Simulation summary

CoCuLa2Mg in P4/mmm, in the unit cell of MgLa2CoAg by DFT-r2SCAN -> calculated electronic band gap 0.00 eV